DFT results

According to r²SCAN+rVV10, the ligand transfer F* + BBr3 → Br* + BFBr2, which hands Br to a top Sc atom (originally bonded to 5 F) on ScF3(100) at its fivefold site (1.62 nm² cell) (remark: the saddle covers only a later part of the step) has a TS Bader partial charge on the reacting Sc atom of 2.26 e, a TS Bader partial charge on the reacting F atom of -0.88 e, a TS Bader partial charge on the reacting B atom of 1.91 e and a TS Bader partial charge on the reacting Br atom of -0.60 e.